DFT results

Ca6HfSe2S6 (Fm-3m); PBEsol; maximum zone-centre vibrational frequency of the computational cell 300.9 cm-1; formation energy referenced to the Fm-3m phases of Ca<sub>6</sub>HfS<sub>8</sub> and Ca<sub>6</sub>HfSe<sub>8</sub> 13.24 meV per atom; Voigt-Reuss-Hill Poisson ratio ν<sub>VRH</sub> 0.229; longitudinal wave velocity of the polycrystalline aggregate 5.288 km s⁻¹; polycrystalline transverse sound velocity 3.135 km s⁻¹; θ<sub>D</sub> from elastic constants 357.1 K
La2Ag4ZnAl3 (C222), neutral La interstitial, 30-atom cell, from the pure elements; HSE06 (remark: doubtful: it includes the strain energy of another functional's geometry); defect formation energy 3.35 eV